α-quartz SiO2(10-10) with 7.6 vicinal silanols per nm², etch step (*O)2SiF2 + HF(g) → (*O)SiF3 + *OH (HF breaking the Si-O back bond; once the site has reacted with 1 HF), 1.31 nm² cell by rev-vdW-DF2//r2SCAN+rVV10 (remark: not checked against measurements) -> energy change on adsorption of the intact reactant (negative if bound) -0.72 eV, reaction energy ΔEr (product relative to isolated reactants) -0.31 eV, E(product) − E(separated reactants) at the best site found -0.56 eV
(001) surface of monoclinic HfO2, hydroxylated with 7.6 bridging OH per nm², reaction O-Zr(NMe2)3* + H2O → O-Zr(NMe2)2(OH)* + HNMe2 (co-reactant's ligand exchange; following O-H* + Zr(NMe2)4 → O-Zr(NMe2)3* + HNMe2; the grafted Zr is bonded to two O and one OH of the surface), A_cell = 1.06 nm² by rev-vdW-DF2//r2SCAN+rVV10 (remark: not checked against measurements) -> energy change on reactant adsorption (adsorbed minus separated) -0.89 eV, ΔE_rxn (separated reactants → separated products) -0.41 eV, reaction energy at the best site found, after byproduct desorption and relative to the separated reactants -0.98 eV, energy of the adsorbed products relative to the separated reactants, prior to desorption -1.33 eV, E_des of the gas-phase product 0.93 eV
otherwise clean GaAs(111)A-2x2, reaction H2(g) + CH3* → H* + CH4(g) (exchange with a surface group; the molecule's H atom bonds to the surface group's C atom, and the rest of the molecule stays on the surface) at a surface Ga atom, neighbouring As site occupied by H, cell area 1.66 nm² by ωB97M-V//r2SCAN+rVV10 (remark: not checked against measurements) -> energy of adsorption before reaction, with negative values for bound states -0.08 eV, ΔE_rxn from the separated reactants to the separated products -0.35 eV, ΔE_rxn from the separated reactants to the adsorbed products, prior to desorption -0.52 eV, desorption energy of the gas-phase product 0.17 eV
Ge(111), with one H on each top Ge atom, etch step (*Ge)GeI3 + I(g) → *Ge• + GeI4(g) (I• breaking the last Ge-Ge back bond), 1.25 nm² cell by r2SCAN+rVV10 (remark: not checked against measurements; without the halogen atom's spin-orbit coupling) -> energy of adsorption before the reaction step (negative if bound) -0.57 eV, best-site net reaction energy including product desorption, relative to the separated reactants -0.04 eV
LiF(100) slab, ligand transfer F* + SiBr(CH3)3 → Br* + SiF(CH3)3, which hands Br to a top Li atom (originally bonded to 5 F), 1.18 nm² slab cell by RPBE//r2SCAN+rVV10 (remark: not checked against measurements) -> energy of adsorption before the reaction step (negative if bound) 0.34 eV, ΔE_rxn (separated reactants → adsorbed products, before desorption) 1.02 eV, energy of reaction from isolated reactants to desorbed products, with the surface in its most stable structure found 0.12 eV
bare InP(110), etch step *PH + HCl(g) → Cl (on 1 In) + *PH-H (HCl splitting its H-Cl bond; once the site has reacted with 1 HCl), 1.47 nm² cell by r2SCAN+rVV10 (remark: not checked against measurements) -> energy change on adsorption of the intact reactant (negative if bound) -0.89 eV, reaction energy ΔEr (product relative to isolated reactants) -0.56 eV
clean silicon (111) surface with a 2×2 array of adatoms, reaction P(SiH3)3(g) → P(SiH3)2* + SiH3* (dissociative adsorption; P(SiH3)2 goes to the Si adatom and SiH3 to the Si rest atom) at an adatom and the nearest rest atom (bare Si and bare Si), in-plane supercell area 1.54 nm² by RPBE//r2SCAN+rVV10 (remark: not checked against measurements; the surface has already gained unpaired spins) -> energy of adsorption before reaction, with negative values for bound states 0.26 eV
bare Co(0001), reaction Ni(CO)4 → Ni(CO)3* + CO* (dissociative adsorption), 0.84 nm² cell by RPBE//r2SCAN+rVV10 (remark: not checked against measurements) -> energy of adsorption before reaction, with negative values for bound states -1.23 eV, ΔE_rxn from the separated reactants to the product -1.59 eV
bare anatase TiO2(001), etch step *TiF2 + HF(g) → *TiF2-F + H (on 1 F) (HF splitting its H-F bond; once the site has reacted with 2 HF), 1.28 nm² cell by r2SCAN+rVV10 (remark: not checked against measurements; the surface is metastable, as it has a lower form) -> energy of adsorption before the reaction step (negative if bound) -0.83 eV
hydrogen-covered (11-20) surface of 4H-SiC, reaction SiH4(g) + H* → SiH3* + H2(g) (exchange with a surface group; the molecule's Si atom gives one of its own H atoms to the leaving group, and takes the surface's) at a surface Si atom, A_cell = 1.07 nm² by r2SCAN+rVV10 (remark: not checked against measurements) -> energy change on reactant adsorption (adsorbed minus separated) -0.19 eV, ΔE_rxn (separated reactants → separated products) 0.18 eV, energy of the adsorbed products relative to the separated reactants, prior to desorption 0.17 eV, E_des of the gas-phase product 0.00 eV
clean (10-10)-oriented β-Si3N4 surface, etch step HBr(g) → Br (on 1 Si) + H (on 1 N) (HBr splitting its H-Br bond, starting over Si and N), A_cell = 1.32 nm² by rev-vdW-DF2//r2SCAN+rVV10 (remark: not checked against measurements) -> energy change on adsorption of the intact reactant (negative if bound) -0.70 eV, reaction energy ΔEr (product relative to isolated reactants) -2.03 eV
Si0.5Ge0.5(100)(2×1) with two Cl per dimer (one on each atom), etch step (*Ge)(*Si)GeCl2 + H(g) → (*Ge)GeHCl2 + *Si• (H• breaking the Ge-Si back bond, from the Ge side; once the site has reacted with 1 Cl2), at a site with one Ge that starts bonded to Cl at 2.18, Cl at 2.27, Si at 2.44 and Ge at 2.52 Å, whose 2.44 Å bond breaks, 1.22 nm² cell by HSE06-D3(BJ)//r2SCAN+rVV10 (remark: not checked against measurements; includes the strain of a crowded layer; one random arrangement of the alloy) -> energy change on adsorption of the intact reactant (negative if bound) -0.02 eV, reaction energy ΔEr (product relative to isolated reactants) -1.39 eV, E(product) − E(separated reactants) at the best site found -1.96 eV